First-principles data

Calculations on Ga$_{6}$Sn in P4/nbm with r²SCAN yield a shortest Ga–Ga distance of 2.54 Å and a first-neighbor distance r(Ga–Sn) of 3.08 Å.
With r²SCAN+rVV10, we obtain for C$_{6}$H$_{13}$NO$_{4}$ in P2/c a first-neighbor distance r(C–H) of 1.09 Å, a first-neighbor distance r(H–O) of 1.21 Å, a first-neighbor distance r(C–O) of 1.23 Å and a first-neighbor distance r(C–N) of 1.49 Å.
With r²SCAN, we obtain for MnCo3 in P4/mmm a shortest Co–Co distance of 2.46 Å and a first-neighbor distance r(Mn–Co) of 2.46 Å.
Calculations on Au$_{5}$Pt$_{4}$ in I4/mmm with r²SCAN yield a shortest Pt–Pt distance of 2.76 Å and a shortest Au–Au distance of 2.83 Å.
With r²SCAN, we obtain for GaLa$_{3}$ in P2$_{1}$/m a first-neighbor distance r(La–Ga) of 3.19 Å.
Calculations on Br$_{3}$K$_{2}$Tl in Immm with r²SCAN+rVV10 yield a first-neighbor distance r(K–Br) of 3.26 Å and a first-neighbor distance r(Tl–Br) of 3.28 Å.
With r²SCAN+rVV10, we obtain for AgBaS$_{5}$ in C2/c a shortest S–S distance of 2.02 Å, a first-neighbor distance r(Ag–S) of 2.38 Å and a first-neighbor distance r(Ba–S) of 3.21 Å.
With r²SCAN, we obtain for F$_{4}$K$_{2}$Pd in C2/m a first-neighbor distance r(Pd–F) of 1.97 Å and a first-neighbor distance r(K–F) of 2.67 Å.